DFT results

crystal  space group  system  functional  remark  result  observed
hafnium cobalt silicide (Hf2CoSi2)  C2/m  -  vdW-DF-cx  -  density of states within about 0.2 eV of the Fermi energy 0.643 states/eV per atom  -
Co7Au2 intermetallic  P-31m  on the lattice of Pd7Au2  rMS-RPBEl  -  density of states within about 0.2 eV of the Fermi energy 0.858 states/eV per atom; spin polarization near EF -66.73 %; maximum site-projected spin moment 2.178 μB  -
Rh4Co5 intermetallic  I4/mmm  -  GGA-PBEsol  -  density of states within about 0.2 eV of the Fermi energy 1.436 states/eV per atom; spin polarization near EF -14.08 %; maximum site-projected spin moment 1.570 μB  -
In4AlN4Sb  R3m  -  rev-vdW-DF2  -  density of states within about 0.2 eV of the Fermi energy 0.153 states/eV per atom  -
gallium bismuth sulfide (GaBiS)  C2/m  -  rev-vdW-DF2  -  density of states within about 0.2 eV of the Fermi energy 0.045 states/eV per atom  -
TaV2Si6  C222  +1.5% biaxial strain in the (001) plane  r²SCAN  -  density of states within about 0.2 eV of the Fermi energy 0.425 states/eV per atom; strain energy 7.469 meV/atom; mean in-plane stress (negative in compression) 5.925 GPa  -
LaAuGa2Al4 intermetallic  P4/mmm  -  HSE12s  -  density of states within about 0.2 eV of the Fermi energy 0.203 states/eV per atom  -
L12 Fe3Ga  -  -0.75% uniaxial strain along [111]  LDA (VWN)  -  density of states within about 0.2 eV of the Fermi energy 0.652 states/eV per atom; Fermi velocity averaged over the Fermi surface 2.559 10⁵ m/s; spin polarization near EF 4.15 %; maximum site-projected spin moment 2.256 μB  unstrained Fe3Ga (Fm-3m): ordered moment = 2.18 μB (for Fe, 298 K, site D)
CuInSn6 intermetallic  R-3  -  r2SCAN+SOC  -  density of states within about 0.2 eV of the Fermi energy 0.467 states/eV per atom  -
Pd3InSn2 intermetallic  P-6m2  at 2 GPa  GGA-PBEsol  -  density of states within about 0.2 eV of the Fermi energy 0.479 states/eV per atom  -
SrLaPt2P2  P-3m1  +2% biaxial strain in the (0001) plane, other dimensions held  GGA-PBEsol  -  density of states within about 0.2 eV of the Fermi energy 0.235 states/eV per atom; strain energy 15.61 meV/atom; mean in-plane stress (negative in compression) 5.805 GPa  -
Nb4Ni3  P6/mmm  -  GGA-PBEsol  -  density of states within about 0.2 eV of the Fermi energy 1.035 states/eV per atom; Hill shear modulus 110.4 GPa; modulus of elasticity (Hill average) 282.5 GPa; elastic stiffness coefficient c11 381.0 GPa; elastic stiffness coefficient c12 132.8 GPa; elastic stiffness coefficient c13 117.4 GPa  -
vanadium indium aluminum oxide (VIn2AlO6)  R3  -  GGA-PBEsol  -  density of states within about 0.2 eV of the Fermi energy 0.557 states/eV per atom; spin polarization near EF 98.22 %; maximum site-projected spin moment 1.460 μB  -
Ti5C3P2  R-3m  -  r²SCAN  -  density of states within about 0.2 eV of the Fermi energy 0.453 states/eV per atom  -
potassium bismuth nitride (KBiN2)  Fd-3m  -  GGA-PBEsol  -  density of states within about 0.2 eV of the Fermi energy 0.856 states/eV per atom  -
TaPd  P4/nmm  -  r2SCAN+rVV10  -  density of states within about 0.2 eV of the Fermi energy 0.504 states/eV per atom; Fermi velocity averaged over the Fermi surface 5.077 10⁵ m/s  -
ruthenium bismuth oxide (Ru2BiO6)  P-31m  -  r²SCAN  doubtful: the average over energy may be far from the value at the Fermi level itself, and can even change the other way  density of states within about 0.2 eV of the Fermi energy 0.817 states/eV per atom  -
NiAl3 intermetallic  Pmmm  -2.4% biaxial strain in the (010) plane  WC  -  density of states within about 0.2 eV of the Fermi energy 0.416 states/eV per atom; Fermi velocity averaged over the Fermi surface 7.179 10⁵ m/s  -
cobalt nickel silicide (CoNi3Si4)  R3  +1% biaxial strain in the (11-20) plane  HSE  -  density of states within about 0.2 eV of the Fermi energy 0.158 states/eV per atom  -
hexagonal ZrO  P-62m  at 10 GPa  DFT-LDA  -  density of states within about 0.2 eV of the Fermi energy 0.048 states/eV per atom  -
titanium nitride (Ti5N4)  I4/m  -  GGA-PBEsol  -  density of states within about 0.2 eV of the Fermi energy 0.543 states/eV per atom  -
Al5NAs2Bi2  R3m  on the lattice of Al5NAs2Sb2  r2SCAN+D4  -  density of states within about 0.2 eV of the Fermi energy 0.169 states/eV per atom  -
NpFe2Si2  I4/mmm  +4.5% biaxial strain in the (001) plane  LDA (VWN)  -  density of states within about 0.2 eV of the Fermi energy 2.369 states/eV per atom; spin polarization near EF 73.11 %; maximum site-projected spin moment 3.127 μB  -
YRu2Zn3 intermetallic  P6/mmm  -  OFR2  -  density of states within about 0.2 eV of the Fermi energy 0.748 states/eV per atom  -